Simulation summary

1. CoSn4 (space group Ccce), (010) surface, 11.5 Å film: r2SCAN (remark: doubtful: this method may have relaxed the cell to another structure than the given one) surface energy per unit area 0.54 J m-2
2. Ag7Cu2 (space group C2/m), (100) surface, 13.0 Å film: PET-MAD-S 1.6 (machine-learned potential) surface energy per unit area 1.30 J m-2
3. SrB2C2 (space group P4/mbm), (100) surface, 13.5 Å film: HSEsol+SOC (remark: doubtful: it includes the strain energy of another functional's geometry) surface energy per unit area 2.11 J m-2
4. HfNiGe2 (space group Pmn2_1), (100) surface, 3.9 Å film: PET-OMAD-S (machine-learned potential) surface energy per unit area 1.34 J m-2
5. RhAl3 (space group P6_3/mmc), (11-20) surface, 8.5 Å film: HISS (remark: doubtful: it includes the strain energy of another functional's geometry) surface energy per unit area 1.43 J m-2
6. WRhPtNi (space group I-4m2), (100) surface, 7.6 Å film: HSE06 (remark: doubtful: it includes the strain energy of another functional's geometry) surface energy per unit area 2.94 J m-2
7. PtSbAs (space group P213), (001) surface, 12.4 Å film: r2SCAN surface energy per unit area 1.00 J m-2
8. ordered In0.6Ga0.4P0.8Sb0.2 (space group Cm), (010) surface, 8.2 Å film: r2SCAN+D3(BJ)-ATM (remark: doubtful: it includes the strain energy of another functional's geometry) surface energy per unit area 0.78 J m-2
9. YWN2 (space group Pnma), (001) surface, 5.2 Å film: PBEsol surface energy per unit area 2.63 J m-2
10. KAuSe (space group Cmcm), (010) surface, 16.3 Å film: optPBE-vdW (remark: doubtful: it includes the strain energy of another functional's geometry) surface energy per unit area 0.30 J m-2
11. MgIn4Ga4 (space group I4/mmm), (001) surface, 9.4 Å film: LDA (remark: doubtful: it includes the strain energy of another functional's geometry) surface energy per unit area 0.51 J m-2
12. Ti3Cu2Ga (space group P4/mmm), (110) surface, 7.9 Å film: HSE06 (remark: doubtful: it includes the strain energy of another functional's geometry) surface energy per unit area 1.84 J m-2